Computed values

DFT (r2SCAN) run on Cd3Hg2SSe4 (space group No. 160) finished: a = 4.315 Å, c-axis length = 52.84 Å, theoretical density = 6.351 g/cm^3, nearest-neighbor distance averaged over all atoms = 2.629 Å
DFT (r2SCAN) run on B2NP (space group No. 115), (110) in-plane biaxial strain of +3% finished: a = 2.930 Å, c-axis length = 8.409 Å, theoretical density = 3.067 g/cm^3, nearest-neighbor distance averaged over all atoms = 1.779 Å, minimum distance from B to its nearest neighbors = 1.702 Å, longest B–X distance (X = first-shell neighbor) = 1.915 Å